formula  space group  system  method  remark  result
Ni3Sn  Pmmn  r2SCAN structure, axes a < c < b  LAK  -  a-axis ρ₀λ figure of merit in the constant-mean-free-path approximation 8.89 ×10⁻¹⁶ Ω m²; ρ₀λ product along b (constant mean free path approximation) 12.8 ×10⁻¹⁶ Ω m²; (ρ₀λ)_c, constant mean free path 9.75 ×10⁻¹⁶ Ω m²; ρλ product (constant mean free path, from the direction-averaged conductivity) 10.2 ×10⁻¹⁶ Ω m²
surface of dried amorphous SiO₂, with exposed Si atoms under strain and 1.4 free OH per square nanometre  -  S atom (bonded to 2 H, and to Si of the surface) of intact adsorbed H2S, coverage 0.69 per nm²  r2SCAN+rVV10  one small patch, and a learned potential made the glass; the surface is metastable, as it has a lower form  d(S–H) 1.34 Å; adsorbate–surface S–Si bond length 2.41 Å; z coordinate relative to the highest non-hydrogen atom of the slab without adsorbate 0.7 Å
gas-phase ion-pair formation e⁻ + ZnEt(NEtMe) → ZnEt⁻ + NEtMe⁺ (rearranged) + e⁻  -  -  B2GP-PLYP-D3(BJ)//ωB97X-D3(BJ)  not checked against measurements  thermochemical onset at 0 K 7.42 eV
N on O's site in amorphous In-Zn oxide (In:Zn = 1:1)  -  at an O site originally bonded to Zn at 1.95 Å, In at 2.07 Å, Zn at 2.08 Å, In at 2.14 Å  r2SCAN meta-GGA  a learned potential made the glass; not checked against measurements, and a related check on crystals missed; one site in one model  reaction energy for filling the oxygen vacancy with ½N₂ (charge state 0 → -1, Fermi level at the CBM, negative if favorable) 0.78 eV; reaction energy for filling the oxygen vacancy with ½N₂ (charge state +2 → -1, Fermi level at the CBM, negative if favorable) 1.13 eV
non-crystalline Al₂O₃ layer over a non-crystalline InGaZnO₄ underlayer  -  Ga atom (bonded to 5 O at 1.87 to 2.10 Å; 1.1 Å into the amorphous InGaZnO4 from the interface) in a stack  HSE06 hybrid DFT  one small model of the interface  IAO partial charge on Ga in the ground state 1.09 e
La3Al  Pm-3m  r2SCAN structure  r2SCAN+SOC  the lattice has imaginary phonons at 295 K in one or more functionals  mean Fermi velocity vF 3.92 ×10⁵ m/s
β-Si₃N₄(0001) with 6.0 × 10¹⁴ cm⁻² OH and 6.0 × 10¹⁴ cm⁻² NH  -  reaction O-H* + Ru(EtCp)2 → O-Ru(EtCp)* + EtCpH (Ru(EtCp)2 = bis(ethylcyclopentadienyl)ruthenium) at a full inhibitor layer of (dimethylamino)trimethylsilane (bound by SiMe3(NMe2) + H* → SiC3H9* + C2H7N; 2.0 per nm²), less one molecule per cell,, 1.50 nm² cell, gas at 10 Pa  transition-state theory on r2SCAN+rVV10  not checked against measurements; from a constrained structure, not a true saddle; the slab has a lower form; with estimated vibrations  Arrhenius activation energy of the surface reaction starting from the adsorbed state at 250 °C 1.33 eV; log10(ν / s⁻¹) of the reaction out of the adsorbed state at 250 °C 13.2; log10[k(250 °C)/s⁻¹] for the adsorbed precursor state reacting 0.4; log10(k_rev/s⁻¹) at 250 °C 12.2; log10 of the probability of reaction per gas-surface collision at 250 °C -16.0
rhodium  Fm3̄m  vacant Rh lattice site at the 1/2⟨110⟩ pure edge dislocation, Burgers vector 1/2⟨110⟩, line along ⟨112⟩, glide plane (111), one defect per 9.3 Å of line  DFT (PBEsol)  -  distance of the lowest-energy site from the dislocation core centre 2.9 Å; excess Voronoi volume of the lowest-energy site, evaluated in the undecorated dislocation core -2.1 %
substitutional N at the O site in a-InGaZnO with In:Ga:Zn = 2:2:1  -  at an O site originally bonded to In at 2.05 Å, In at 2.07 Å, In at 2.14 Å, Fermi level at the conduction band minimum, against ½N2 and ½O2  HSE06 hybrid DFT  a learned potential made the glass; not checked against measurements, and a related check on crystals missed; a single hole may be bound too weakly; one site in one model  ΔEf (charge 0) 4.69 eV
gaseous BBrI  -  name: bromoiodoboron  ωB97X-D3(BJ)  -  zero-point vibrational energy (ZPVE) 0.093 eV
gas-phase reaction SiMe3(OiPr) → SiHMe3 + Me2CO  -  -  ωB97M(2)//PBE0-D3(BJ)  not checked against measurements  Δ‡H at 298 K (one step) 293.2 kJ mol⁻¹
tungsten  Im3̄m  substitutional Mo  RPBE + defect scattering theory  spin-orbit coupling would change it  dilute-limit defect resistivity per at.% 0.071 μΩ cm per at.%
hydrogenated amorphous silicon nitride (a-SiN:H, 20 at.% H, Si₄₄N₆₂H₂₆ supercell)  -  one Xe atom, at one cell's lowest site, centred 0.73 Å from the nearest atom of the undisturbed glass, closest contact Xe to H 2.42 Å, at rest  r2SCAN+rVV10  the glass is a bond-switching model; counted from a lower form of the glass  Bader topological charge of Xe 0.04 e; Δr_max of the host atoms 3.97 Å; strain energy of the glass network 0.32 eV
LaNi₂Si  R3̄m  -  RPBE  -  a-axis length of the hexagonal cell 4.057 Å; lattice parameter c (hexagonal setting) 15.243 Å
a-In–Ga–Zn–O with cation ratio In:Ga:Zn = 4:1:1  -  O atom (bonded to 3 In and 1 Zn; 3.35 Å from the defect) at an O vacancy holding one H (charge +1; as H on metal; the missing O was bonded to 1 In and 2 Ga; nearest metals Ga at 1.8 Å, In at 2.3 Å, Ga at 2.7 Å, In at 3.6 Å and In at 3.6 Å)  r2SCAN meta-GGA  not checked against measurements; a learned potential made the glass; without the cell's charged background, about 0.2 eV higher per unit of positive charge; with the core hole its sign may differ  initial-state contribution to the O 1s binding energy shift from the average over O atoms in the defect-free film 0.84 eV; initial-state ΔBE(O 1s) vs. the same atom without the defect -0.07 eV
a free-standing (101) film of 4 cation layers cut from polar orthorhombic (Pca21) Hf0.5Zr0.5O2  -  polar axis c, Hf and Zr in alternate planes, 1×2 cell, with 1 × (O²⁻ added on the positive face and O²⁻ taken off on the negative face) per 74 Å² cell  LDA on r2SCAN+rVV10 geometries  not checked against measurements; it may have no barrier to the lower form; only metastable  surface energy σ (mean of both faces) 1.91 J m⁻²; energy difference E − Em (m: bulk monoclinic P21/c phase) 1139.2 meV per cation; ΔE per added surface charge pair vs. the bare slab (ΔE < 0 is favorable) -0.075 eV; vacuum level difference between the polar faces (positive minus negative) 0.15 eV
perovskite-phase SrHfO₃ with 1 scandium and 1 tantalum co-substituted for hafnium in every 8 formula units  -  lowest arrangement found, stress-free, space group P-1, pseudocubic axes a ≤ b ≤ c  DFT-LDA  not checked against measurements  unit cell parameter a 4.020 Å; b lattice parameter 4.024 Å; unit-cell edge length c 4.026 Å; V/f.u. 65.12 Å3; mean octahedron–anion–octahedron bond angle 156.4 degrees; maximum deviation of the cell angles from 90° 0.4 degrees
Σ61 (954)[-111] symmetric tilt grain boundary in fcc Ir  -  -  LAK + Landauer transport  the same calculation in r2SCAN missed its lab check  area-specific resistance 0.628 fΩ m²; electron reflection coefficient R (mean) 55.2 %; areal Landauer conductance 0.8797 ×10¹⁵ S/m²
Sr₃Au₂  R3̄  r2SCAN structure  r2SCAN+SOC  -  ballistic conductance per unit area across the (0001) plane 0.195 ×10¹⁵ S/m²; ballistic conductance per unit area across the (101̄0) plane 0.148 ×10¹⁵ S/m²; ballistic conductance per unit area across the (112̄0) plane 0.149 ×10¹⁵ S/m²; ballistic conductance per unit area across the (101̄1) plane 0.156 ×10¹⁵ S/m²
4H-silicon carbide  P6₃mc  N interstitial defect neighboring a N interstitial defect, 4H polytype, charge +1, spin 1/2, about C1 symmetry, nucleus: C with 4 Si at 1.79 to 1.91 Å, 2.79 Å from the atom with the most spin  r2SCAN on HSE06 geometries  this charge is never the stable one; in a test radical the isotropic part was over 25% off the all-electron value  ¹³C Fermi contact term a 23.1 MHz; axial component b of the carbon-13 hyperfine tensor (A∥ = a + 2b) 3.63 MHz
amorphous InGaZnO4 of low density (5.53 g/cm³)  -  O atom (neighbours Ga at 1.88 Å (which has 4 O), In at 2.12 Å (5 O), In at 2.20 Å (6 O); 3.09 Å from the defect) at an O vacancy holding one H (charge -1; as H on metal; the missing O was bonded to 1 In and 2 Ga; nearest metals Ga at 1.6 Å, In at 2.3 Å, Ga at 2.6 Å, Zn at 3.5 Å and Ga at 3.5 Å)  LAK on r2SCAN geometries  such values missed their lab check; a learned potential made the glass; metals trap two of the electrons, and in HSE06 such forms are almost never as stable as charge +1; includes a lasting rearrangement of the glass  electric quadrupole coupling constant C_Q of the O-17 nucleus 4.49 MHz; EFG asymmetry parameter η 0.89
free pair of neutral calcium and gallium atoms  -  lowest electronic state found, relative to the separate atoms  scalar-relativistic MP2  not checked against measurements  interaction energy at a separation of 0.2 Å 11422.1 eV; interaction energy at a separation of 0.25 Å 6965.0 eV; interaction energy at a separation of 0.3 Å 4494.9 eV; interaction energy at a separation of 0.35 Å 3063.5 eV; interaction energy at a separation of 0.4 Å 2188.8 eV; interaction energy at a separation of 0.45 Å 1603.2 eV
amorphous In-Ga-Zn oxide (In:Ga:Zn = 1:3:2)  -  O atom (bonded to 2 Ga and 1 Zn; 3.89 Å from the defect) at an O vacancy holding one H (charge +1; as H on metal; the missing O was bonded to 2 Ga and 1 Zn; nearest metals Ga at 2.0 Å, Ga at 2.0 Å, Zn at 2.9 Å, Ga at 3.2 Å and Ga at 3.3 Å)  HSE06 on r2SCAN geometries  such values missed their lab check; a learned potential made the glass  electric quadrupole coupling constant C_Q of the O-17 nucleus 4.12 MHz
dissociative electron capture by gaseous InH₂I to give InHI⁻ and atomic hydrogen  -  -  PBE0-D3(BJ)//ωB97X-D3(BJ)  not checked against measurements  thermochemical onset at 0 K 0.50 eV